Simulation summary

r²SCAN gives the (11-23) surface of AlB2-type MnB2 in P6/mmm a surface energy σ of 2.1 J/m^2.